Simulation summary

Li2FeBr4 (Cmmm), Bi substituting for Fe, 1 in 4; LAK; calculated largest energy gap near the Fermi level: 1.477 eV; calculated electronic gap between occupied and empty levels: 0.246 eV
Fr₂AgAuCl₆ (I4/mmm), neutral chlorine vacancy (V_Cl) (next to 1 Ag), 30-atom cell; DD-RSH-CAM; calculated largest energy gap near the Fermi level: 0.859 eV; calculated electronic gap between occupied and empty levels: 0.000 eV
InGaAl₂N₄ (P3m1); HSE06; calculated largest energy gap near the Fermi level: 2.160 eV; calculated electronic gap between occupied and empty levels: 2.160 eV
Ba6Ni5O15 (R32); r2SCAN; calculated largest energy gap near the Fermi level: 0.667 eV; calculated electronic gap between occupied and empty levels: 0.667 eV
K₂TeI₄ (I4/mmm), neutral iodine vacancy (V_I), 28-atom cell; PBEsol+D3; calculated largest energy gap near the Fermi level: 0.339 eV; calculated electronic gap between occupied and empty levels: 0.339 eV
Al₅NAs₄ (Cm); vdW-DF3-opt1; calculated largest energy gap near the Fermi level: 0.564 eV; calculated electronic gap between occupied and empty levels: 0.564 eV
LuTaO₄ (P2₁/c), hafnium-on-tantalum substitution (Hf_Ta), 1 in 8; PBEsol; calculated largest energy gap near the Fermi level: 3.675 eV; calculated electronic gap between occupied and empty levels: 0.000 eV
YSc2InN4 (Cmmm); DD-r²SCANH; calculated largest energy gap near the Fermi level: 1.865 eV; calculated electronic gap between occupied and empty levels: 1.865 eV
wurtzite-derived Zn₃MoN₄, silicon-on-nitrogen substitution (Si_N) (site 2 of 3), 1 in 16; HSE06; calculated largest energy gap near the Fermi level: 0.711 eV; calculated electronic gap between occupied and empty levels: 0.711 eV; cell spin magnetic moment: 1 μ_B; largest single-site spin moment (m_max): 0.252 μ_B
B₆P₅Sb (Cm), neutral antimony-on-phosphorus antisite defect (Sb_P) (site 4 of 5), 48-atom cell; GW (G₀W₀@HSE06); calculated largest energy gap near the Fermi level: 1.255 eV; calculated electronic gap between occupied and empty levels: 1.255 eV
Mg₃Cd₂HgTe₆ (Cm); M06-2X; calculated largest energy gap near the Fermi level: 4.220 eV; calculated electronic gap between occupied and empty levels: 4.220 eV
chalcopyrite AgGaSe₂ (I4̄2d), cadmium-on-silver substitution (Cd_Ag), 1 in 10; mBEEF; calculated largest energy gap near the Fermi level: 0.743 eV; calculated electronic gap between occupied and empty levels: 0.000 eV; vs measured: undoped AgGaSe2 (I-42d): band gap = 1.83 eV (direct)
Ti2HgCl4 (P-1), Br substituting for Cl (site 2 of 2), 1 in 16; HISS (remark: doubtful: the cells may differ in a second way, such as a distortion that only some of them made, so their differences needn't come from the stated change); calculated largest energy gap near the Fermi level: 0.913 eV; calculated electronic gap between occupied and empty levels: 0.913 eV
Na₄AgI₅ (R3̄m), neutral iodine vacancy (V_I) (site 2 of 3), 30-atom cell; HISS; calculated largest energy gap near the Fermi level: 2.841 eV; calculated electronic gap between occupied and empty levels: 0.302 eV; cell spin magnetic moment: 1 μ_B; largest single-site spin moment (m_max): 0.033 μ_B
Ga₂AlPSb₂ (I4̄m2); r²SCAN+D3(BJ)-ATM; calculated largest energy gap near the Fermi level: 0.781 eV; calculated electronic gap between occupied and empty levels: 0.781 eV
MgHg₂ZnS₄ (R3m), gallium-on-zinc substitution (Ga_Zn), 1 in 4; HSE06; calculated largest energy gap near the Fermi level: 1.178 eV; calculated electronic gap between occupied and empty levels: 0.000 eV